- MgPbSn4S6 (P2/m, no. 10): MACE-MPA-0 (machine-learned potential) average volume per atom 24.4 Å^3/atom